First-principles data

With r2SCAN+rVV10, we obtain for the reaction SiMe(NMe2)3 → SiMe(NMe2)2* + NMe2* (SiMe(NMe2)3 = tris(dimethylamino)(methyl)silane) on bare Cu(111) slab (0.88 nm² supercell) (remark: crowded by its periodic images) a Bader charge of the reacting Cu atom at the transition state of 0.04 e, a Bader charge of the reacting Si atom at the transition state of 2.53 e and a Bader charge of the reacting N atom at the transition state of -1.20 e.